DFT results

Compound & Space group & Case & Theory & Remark & Result \\
\hline
CoRhAs2 & P-3m1 & - & DFT-PBEsol & - & mean atomic volume 14.5 Å3/atom \\
C$_{10}$H$_{10}$O$_2$S$_2$ & C2/c, #15 & +1.5% biaxial strain in the (010) plane, other dimensions held & r2SCAN+D3(BJ) & doubtful & direction-averaged hole mass m$_h$ (harmonic mean) 3.658 m_e \\
V3S2Se4 & P3m1 & - & r2SCAN+D3(BJ) & - & ρ 4.940 g/cm³; average nearest-neighbor distance 2.444 Å; lattice parameter along the a axis 3.275 Å; lattice parameter c 19.29 Å; mean bond length between the V site and its 6 nearest neighbours 2.444 Å \\
GaIr$_3$B & R$\bar{3}$m, #166 & - & DFT-PBEsol & - & mean atomic volume 13.4 Å3/atom \\